Sn3ZrS8 [#10], 2D slab, 2 layers
functional: DFT-LDA
cleaving energy: 0.3 J m-2

monoclinic InSe, 2D slab, 2 layers
functional: r2SCAN+D4
cleaving energy: 0.3 J m-2

TiSnS4 [P2/m], sheet, 2 layers
functional: PBE+D3(BJ)
cleaving energy: 0.4 J m-2

2H-VS2 [P63/mmc], sheet, 4 layers
functional: PBE+D3(BJ)
cleaving energy: 0.6 J m-2

2H-WTe2, 2D slab, 1 layer
functional: DFT-LDA
cleaving energy: 0.4 J m-2

tungstenite (WS2) [#194], 2D slab, 4 layers
functional: rev-vdW-DF2
cleaving energy: 0.4 J m-2

PbO [#31], 2D slab, 3 layers
functional: PBE+D3(BJ)
cleaving energy: 0.4 J m-2

Bi2Te2Se [#166], 2D slab, 1 layer
functional: PBE+D3(BJ)
cleaving energy: 0.4 J m-2

BiSbTe2Se [#160], 2D slab, 2 layers
functional: PET-MAD-S 1.6+D3(BJ) (machine-learned potential)
cleaving energy: 0.4 J m-2

ordered Sb2Se1.5Te1.5 [#8], 2D slab, 1 layer
functional: r2SCAN+D3(BJ)
cleaving energy: 0.3 J m-2

NbSeTe [#186], 2D slab, 5 layers
functional: PBE+D3(BJ)
cleaving energy: 0.6 J m-2

SnTaTe4 [#10], 2D slab, 1 layer
functional: rVV10
cleaving energy: 0.4 J m-2

SnPtSSe3 [Pm], sheet, 4 layers
functional: PBE+D3(BJ)
cleaving energy: 0.5 J m-2

ScGeBiTe4 [#160], 2D slab, 2 layers
functional: DFT-LDA
cleaving energy: 0.5 J m-2

SnSSe [#8], 2D slab, 2 layers
functional: r2SCAN+D3(BJ)
cleaving energy: 0.3 J m-2

GeBiSbSe4 [#160], 2D slab, 1 layer
functional: DFT-LDA
cleaving energy: 0.4 J m-2

TiSSe [#186], 2D slab, 2 layers
functional: PBE+D3(BJ)
cleaving energy: 0.5 J m-2

TiS2 [P63/mmc], sheet, 3 layers
functional: DFT-LDA
cleaving energy: 0.4 J m-2

WTaS4 [#8], 2D slab, 2 layers
functional: rev-vdW-DF2
cleaving energy: 0.5 J m-2

WSSe [#44], 2D slab, 2 layers
functional: PBE+D3(BJ)
cleaving energy: 0.6 J m-2

3R-NbSe2 [R3m], sheet, 4 layers
functional: PBE+D3(BJ)
cleaving energy: 0.6 J m-2

BiSbSe3 [#160], 2D slab, 2 layers
functional: PET-OMat-S+D3(BJ) (machine-learned potential)
cleaving energy: 0.4 J m-2

MoTe2 [P21/m], sheet, 2 layers
functional: PBE+D3(BJ)
cleaving energy: 0.6 J m-2

NbSTe [R3m], sheet, 2 layers
functional: vdW-DF-C09
cleaving energy: 0.5 J m-2

SnNbSeS3 [#6], 2D slab, 1 layer
functional: DFT-LDA
remark: doubtful: it includes the strain energy of another functional's geometry
cleaving energy: 0.3 J m-2

Bi2Te3 [#166], 2D slab, 2 layers
functional: PET-OMat-S+D3(BJ) (machine-learned potential)
cleaving energy: 0.4 J m-2

TiSeTe [#156], 2D slab, 5 layers
functional: PBE+D3(BJ)
cleaving energy: 0.6 J m-2

SnTiS2Se2 [#12], 2D slab, 1 layer
functional: PBE+D3(BJ)
cleaving energy: 0.4 J m-2

TiOBr [#59], 2D slab, 1 layer
functional: r2SCAN+D3(BJ)
cleaving energy: 0.3 J m-2

Sb2Se2Te [#166], 2D slab, 1 layer
functional: PET-OMat-S+D3(BJ) (machine-learned potential)
cleaving energy: 0.4 J m-2

PbMgO2 [#99], 2D slab, 2 layers
functional: PBE+D3(BJ)
cleaving energy: 0.4 J m-2

ZrSSe [P3m1], sheet, 3 layers
functional: rev-vdW-DF2
cleaving energy: 0.3 J m-2